Task: estimate the SG4 result for BaCu in R3̄m.
Answer: density of electronic states g(E) within roughly 0.2 eV on either side of the Fermi level 0.674 states/eV per atom and mean Fermi speed 3.580 10⁵ m/s

Task: estimate the r2SCAN result for the (010) CaTi₂N₃ surface in Immm (slab thickness = 10.3 Å).
Answer: density of electronic states g(E) within roughly 0.2 eV on either side of the Fermi level 0.355 states/eV per atom